Calculated properties

dissociation of H from adsorbed BH2OC(CF3)(CHC(CF3)(O)), leaving BHOC(CF3)(CHC(CF3)(O))* with H* also adsorbed, at Ir(100) / harmonic transition-state theory on rev-vdW-DF2 (remark: this method missed its lab check on barriers) / log10 of the site-normalized backward rate constant in s⁻¹ at unit coverages, 300 °C 0.7 / log10 of the reaction probability per incident gas molecule at 300 °C 0.0
thermal ALD of TiSi2 on Si-terminated C49-TiSi2(021) (axes a < c < b) from TiCpCl3, then SiH2Cl2, doses: 10 Pa for 2 s then 100 Pa for 10 s, with 5 s purges / a mean-field microkinetic model on optB88-vdW//rev-vdW-DF2 (worse than guessing on published processes) (remark: this model missed its lab check; the model has no sink for the precursor's carbon, so any that stays limits growth; some by-products' volatility is assumed; saturation is unsure, as dense layers rebuild the surface; no growth of TiSi2, with solid TiCl3 favoured; that may be false, as this functional puts deposition too far uphill) / net areal density of Si atoms added per cycle at 100 °C 0.00 atoms/nm² / net areal density of Ti atoms added per cycle at 100 °C 0.00 atoms/nm² / net areal density of Si atoms added per cycle at 200 °C -0.0096 atoms/nm² / net areal density of Ti atoms added per cycle at 200 °C 0.00 atoms/nm²
amorphous In-Ga-O with In:Ga = 1:2, O atom (bonded to 2 In and 1 Ga; 2.79 Å from the defect) at interstitial H (charge -1; as H on metal; nearest metals Ga at 1.6 Å, In at 1.9 Å, Ga at 2.9 Å, Ga at 3.3 Å and In at 3.6 Å) / LAK on r²SCAN geometries (remark: such values missed their lab check; a learned potential made the glass; usually not the lowest form at this charge) / ¹⁷O NMR quadrupolar coupling parameter C_Q 5.72 MHz
tetragonal HfSiO4 (hafnium silicate) (space group I4_1/amd), complex formed by B at the Si position and Si on the Hf site (B_Si–Si_Hf), charge -2, Cs symmetry, local vibrational mode: the highest of 3, in a phonon gap / r2SCAN (remark: its lab check passed, but had no case like this) / harmonic vibrational frequency 814 cm^-1 / mode wavenumber in the harmonic approximation (defect B as B-10 rather than B-11) 827 cm^-1
HfZrO4 (HZO) (space group Pc), complex formed by Sc at the Hf position and W at the Hf position (Sc_Hf–W_Hf), polar orthorhombic phase, Hf and Zr in alternate (001) planes, charge 0, spin 1/2, about C1 symmetry, nucleus: W with 7 O at 1.94 to 2.23 Å, part of the defect and with the most spin / r²SCAN on HSE06 geometries / atomic spin population (Voronoi partitioning) 0.731 electrons
[Y(C3H2O4)2(H2O)5]- in aqueous media, square antiprismatic, singlet, ligand bound by 3 carboxyl O; ligand, in any protonation state: malonate / B3LYP-D4/C-PCM with no outer waters / maximum harmonic vibrational wavenumber 3834 cm^-1
SiF3I* → SiF2I* + F* on Si-terminated HfSi(210) (b < c < a) / RPBE//rev-vdW-DF2 (remark: not checked against measurements) / reaction energy relative to isolated adsorbed species, without coadsorbate interactions -1.16 eV
(001)-oriented polar orthorhombic Hf0.5Zr0.5O2 (space group Pca2_1) between short-circuited titanium-terminated TiN(111) electrodes, 8 cation planes thick, ordered alloy, rock-salt TiN strained to fit the film, abrupt single-domain model, polarization counted from cubic fluorite, with Nb in place of the metal of the electrode's first plane at its top interface, polarized toward the top interface / TASK on r²SCAN+rVV10 geometries (remark: not checked against measurements) / through-thickness electric field in the film (positive along P, negative against it) 5.1 MV/cm
near-interface O dangling-bond defect (O bonded to two Hf) with additional H in a-HfO2/monolayer WS2, 1.5 Å into the amorphous HfO2 from interface 2 / HSE06+D3(BJ) (remark: one site in one model; a lower structure may be missing; not checked against measurements) / binding energy (positive if bound) relative to interstitial H 5.6 Å into the amorphous HfO2 (Fermi level at the VBM of monolayer WS2) 0.47 eV / binding energy (positive if bound) relative to interstitial H 5.6 Å into the amorphous HfO2 (Fermi level at mid-gap of monolayer WS2) 0.68 eV / binding energy (positive if bound) relative to interstitial H 5.6 Å into the amorphous HfO2 (Fermi level at the CBM of monolayer WS2) 0.68 eV
bare Co(0001), Cl atom (in Cl3Si; bonded to Si, and to Co of the surface; one of 2 alike) of the adsorbed product of the step SiCl4 → SiCl3* + Cl*, coverage 1.19 per nm² / PBEsol ΔSCF on r²SCAN+rVV10 geometries (remark: its lab check passed, but had no case like this; the product may have lower forms) / Cl 2p3/2 binding energy (referenced to the Fermi level, calibrated to one measured line) 198.94 eV
Si (silicon), complex formed by a substitutional In dopant and an interstitial C atom (In_Si–C_i), net spin 1 μB at charge 0 and 0 μB at charge -1 / DD-r²SCAN (remark: such values missed their lab check) / full width at half maximum of the emission band at 0 K for electron capture at charge 0 0.13 eV / FWHM at 0 K of the luminescence from hole capture by a centre of charge -1 0.13 eV
bare Mo(110) slab, N atom (bonded to 2 H and C, and to Mo of the surface) of intact adsorbed tBuNH2, coverage 0.89 per nm² / r²SCAN ΔSCF on r²SCAN+rVV10 geometries (remark: not checked against measurements) / core-level N 1s binding-energy shift (relative to N bonded to 2 H and C in gaseous tBuNH2, after adding the adsorbate-free surface's work function) -0.16 eV / initial-state part of the N 1s shift (relative to N bonded to 2 H and C in gaseous tBuNH2, after adding the adsorbate-free surface's work function) 2.80 eV / final-state (screening) part of the N 1s shift (relative to N bonded to 2 H and C in gaseous tBuNH2, after adding the adsorbate-free surface's work function) -2.96 eV
cubic CdTe (cadmium telluride) (space group F-43m), S substituting for Te at the Te core of a 30° Shockley partial, Burgers vector 1/6⟨112⟩, line along ⟨110⟩, glide plane (111), lowest core structure found, one defect per 18.5 Å of line / dielectric-dependent r²SCAN hybrid on r²SCAN geometries (remark: the same calculation in r2SCAN missed its lab check in Si) / binding energy to the dislocation in charge state 0 (positive = attractive) 0.16 eV
RuAl (space group Pm-3m), Cu-C pair (Cu on Ru's site and interstitial C), CsCl type structure, 108-site supercell / RPBE on rescaled r²SCAN geometries (remark: not checked against measurements) / maximum binding energy among the configurations examined (attraction positive) -0.069 eV
carbon interstitial near the interface of nitrided SiO2 on polar 4H-SiC surfaces, 5.5 Å into the amorphous SiO2 from interface 1, the Si face, (0001), of 4H-SiC against nitrided SiO2, bonded to 1 O + 1 Si at charge +2, bonded to 1 O + 2 Si at charge -1 / HSE06 (remark: one site in one model; the defect moves or rebonds away from this site; this method missed its lab check) / C-13 Fermi contact hyperfine constant A_iso of the most spin-polarized atom, charge state -1 58.7 MHz
[Zn(C7H4O3)(H2O)4]⁰(aq), octahedral, singlet, ligand bound by 1 carboxyl O and 1 phenolic O; ligand, in any protonation state: salicylate / ωB97M-V/SMD//B3LYP-D4 with no outer waters / Wiberg bond order between Zn and the ligand's phenolic O 0.16 / WBI(Zn–O_carboxyl) 0.14 / smallest Zn–O(water) Wiberg bond index (WBI) 0.09 / maximum Zn–OH₂ Wiberg bond index 0.10
orthorhombic Rh2Si (space group Pnma), Co2Si-type structure, axes b < a < c, in tension along [100], other stresses relaxed / PBEsol / true tensile stress σ at ε = 15% 10.1 GPa / true tensile stress σ at ε = 17.5% 11.8 GPa / true tensile stress σ at ε = 20% 13.4 GPa / true tensile stress σ at ε = 21.2% 13.9 GPa / true tensile stress σ at ε = 22.5% 14.1 GPa / true tensile stress σ at ε = 23.2% 14.1 GPa
TaCl5(ads) on TaSi2(10-12) with Si termination and a precoverage of 11.8 Si/nm², 1.53 nm² cell / optB88-vdW//rev-vdW-DF2 (remark: the same calculation in rev-vdW-DF2 missed its lab check on clean surfaces; a ligand has nearly left the adsorbed molecule; the clean surface was searched harder than the layer) / weakening of adsorption relative to the clean surface (positive if weaker) 0.31 eV
In-Ga-Zn oxide (amorphous, 2:1:1 metal atomic ratio), O atom (bonded to 2 In and 1 Zn; to 3 In and 1 Zn without the defect; 2.10 Å from the defect) at interstitial H (charge -1; as a hydroxyl; nearest metals Zn at 2.6 Å, In at 2.7 Å, In at 3.0 Å, In at 3.1 Å and In at 3.1 Å) / r2SCAN (remark: not checked against measurements; a learned potential made the glass; metals trap two of the electrons, and in HSE06 such forms are almost never as stable as charge +1; includes a lasting rearrangement of the glass; without the cell's charged background, about 0.2 eV higher per unit of positive charge; with the core hole its sign may differ) / initial-state chemical shift of the O 1s binding energy from its mean in the defect-free film -0.80 eV / O 1s binding energy shift in the initial-state approximation, relative to the same atom without the defect -0.33 eV
adsorbate-free Pd(111) surface, ordered monolayer of the carboxylic acid C9H18O2 (R-COOH → RCOO* + ½ H2, R = octyl), 4.36 molecules per nm², 2 per cell / BEEF-vdW on rev-vdW-DF2 geometries (remark: this kind of calculation missed its lab check; r2SCAN+rVV10's magnetism here may be an artefact; such changes were mostly too negative) / coating-induced work function change -1.00 eV
hydroxylated m-HfO2(001) (7.6 μ-OH per nm²), band of the bend of OH bonded to three Hf (mixed with the bend of OH bonded to two Hf; the lower in wavenumber of 2 such; one mode per cell) at the reacting site before the step O-H* + O-HfCl3* → (O)2HfCl2* + HCl (earlier: HfCl4 binds at O-H and loses Cl as HCl; one surface proton had also moved), 1.1 nm² cell / r²SCAN+rVV10 (remark: such values missed their lab check in r2SCAN+rVV10; less sure, as it couples to atoms that were held) / harmonic frequency 611 cm^-1
amorphous InGaZnO4 with a surface OH density of 6.9 nm⁻², reaction O-H* + ZnMe2 → O-ZnMe* + CH4 (first ligand exchange), 1.16 nm² cell / rev-vdW-DF2//r²SCAN+rVV10 (remark: r2SCAN+rVV10 missed its lab check on barriers; one patch of a glass that a learned potential made) / reaction barrier with respect to the adsorbed initial state 0.56 eV / energy of the activated complex with the isolated reactants taken as zero -0.16 eV / activation barrier for the reverse reaction, starting from the adsorbed products 1.19 eV / effective activation barrier E_eff (maximum height of any state above any preceding state, desorption included) 0.56 eV
rutile-phase TiO2 containing 1 Lu in place of Ti and 1 F in place of O per 16 formula units, lowest arrangement found, stress-free, space group Cm, the ideal rutile cell's axes a ≤ b, single domain at 0 K and fixed strain / LDA (remark: the same calculation in r2SCAN+rVV10 missed its lab check; the rutile cell can't hold a distortion that may lower it; functionals disagree over twofold along one direction; the cell is polar, so this may be a frozen ferroelectric's response; undoped rutile TiO2 comes out much too soft) / smallest eigenvalue of the static dielectric tensor 247 / intermediate principal static dielectric constant 398 / largest eigenvalue of the static dielectric tensor 580
hexagonal TaN (tantalum nitride) (space group P-62m), interstitial Rh atom (Rh_i) / RPBE on r²SCAN geometries (remark: not checked against measurements; may not be converged with the cell's size; it pushes an atom of N off its site) / Rh defect formation energy (reference: elemental bulk Rh) 6.72 eV
combined attack of H3PO4(aq) and H3O⁺(aq) that cleaves the Si–N bond in silicon nitride modeled as the cluster Si(NHSiH3)(OH)2-NHSiH3, 3 further explicit waters, etchant at 1 mol/L, its parts already together, associative path / ωB97M-V/C-PCM//B3LYP-D4 (remark: this method missed its lab check) / G(reactant complex) − G(separated reactants) at 25 °C 21.2 kJ/mol / activation free energy from the separated reactants to the first transition state (Si–O bond formation) at 25 °C 24.7 kJ/mol / free-energy difference at 25 °C (first intermediate, an adduct, minus separated reactants) 6.2 kJ/mol / free energy of intermediate 2 (an adduct) with respect to the isolated reactants at 25 °C 2.7 kJ/mol / free energy of the second transition state (Si–N bond breaking) relative to the isolated reactants at 25 °C 21.0 kJ/mol / relative Gibbs energy of the post-reaction complex (25 °C, separated reactants as zero) -45.9 kJ/mol
(V_N + O) near the interface of polar-oriented GaN with overlying Si3N4, 6.0 Å into the GaN from interface 2, the N face, (000-1), of GaN against Si3N4 / r2SCAN (remark: one site in one model; not checked against measurements) / binding energy of O relative to a free O atom (positive if bound), charge state +1 before and after binding 8.17 eV / energy cost of removing the bound O as a free atom with the Fermi energy at the valence band edge Ev of GaN 8.17 eV / O binding energy relative to the gas-phase atom (positive when bound, EF midway between the VBM and CBM of GaN) 8.17 eV / binding energy relative to an isolated O atom with the Fermi level at the conduction band minimum of GaN (positive = bound) 8.17 eV
amorphous In-Ga-O with In:Ga = 2:1, O atom (bonded to 1 In and 2 Ga; 2.45 Å from the defect) at an O vacancy holding two H (charge 0; as two H on metals; the missing O was bonded to 2 In and 2 Ga; nearest metals In at 1.9 Å, Ga at 2.1 Å, In at 2.1 Å, Ga at 2.9 Å and Ga at 3.4 Å) / r2SCAN (remark: such values missed their lab check; a learned potential made the glass; includes a lasting rearrangement of the glass) / ¹⁷O NMR quadrupolar coupling parameter C_Q 5.70 MHz / electric-field-gradient (EFG) asymmetry η 0.26
m-phase ZrO2 (P21/c) containing gallium at 9.38% and vanadium at 9.38% of all cations, stress-free, one quasi-random Zr26Ga3V3O64 cell / r²SCAN+rVV10 / monoclinic angle β 97.8 degrees / V/N_cation 34.50 Å³
a single Au adatom on Ni(111) under 1.5% of biaxial tension / transition-state theory on r²SCAN+rVV10 with RPBE's prefactor (remark: not checked against measurements) / jump rate per path along the easiest diffusion direction at 25 °C 1.4e+10 s⁻¹ / jump rate per path along the easiest diffusion direction at 100 °C 3.2e+10 s⁻¹
triclinic Ge4SeS3 (space group P-1), I at the Se position (I_Se), an ordered alloy / r²SCAN+rVV10 (remark: this charge state isn't settled) / closest iodine–germanium distance, charge state -1 2.75 Å / I off-site displacement, q = -1 0.11 Å
4H-SiC (space group P6₃mc) in which Be replaces 2.78% of the Si atoms (1.3×10²¹ cm⁻³), periodic array of neutral dopants, site beside 4 C (hexagonal), at the undoped r2SCAN lattice, site symmetry 3m, no spin-orbit coupling / TASK on r²SCAN geometries (remark: the same calculation in HSE06 missed its lab check; another form is close in energy, and other methods may prefer it) / m_opt (pristine host, rigid-band model, equal hole density) 1.07 m0 / bare plasma frequency ωp of the pristine host under rigid-band p-type doping to the same carrier density 1.86 eV
loss of one F atom from adsorbed CH3F to the surface, forming CH3* and F*, on Al-terminated Ni2Al3(10-11) / rev-vdW-DF2 (remark: a structure isn't fully relaxed) / dTS(C-F), breaking bond 1.81 Å / magnitude of the TS imaginary frequency with the slab atoms held fixed 412 cm^-1 / q_ads(TS), net Bader charge -0.48 e / ΔE_ZPE‡ for the forward reaction -0.10 eV